Simulation summary

single Hf atom adsorbed on Ti(0001); PBEsol (remark: the program warned about an electronic state); shortest adatom–Ti bond length at the saddle point of the hop with the lowest activation energy 2.43 Å; saddle-point height over the outermost atom of the clean surface, lowest-energy hopping path 1.90 Å; magnitude of the Hirshfeld atomic spin population N↑ − N↓ of the adatom at the easiest hop's saddle point 0.10 μ_B